We ran HSE06@PBE on a 2D form of ZrNBr and found that its calculated bandgap is 3.09 eV. When orthorhombic Na2Te (Pnma, no. 62) is calculated with DFT (PBE), the relative total energy (P63/mmc phase taken as zero) is -44.55 meV per atom. When monoclinic CdSn5S6 (Pm, no. 6) (+1.5% biaxial strain in the (010) plane, other dimensions held) is calculated with DFT (LDA), the directionally averaged hole effective mass (harmonic mean) is 0.401 mₑ. When orthorhombic Fe4PtPdNi2 (Pmm2, no. 25) (-4.5% biaxial strain in the (100) plane) is calculated with PET-OMat-S (machine-learned potential), the strain energy is 14.21 meV per atom and the mean in-plane stress (negative in compression) is -6.143 GPa.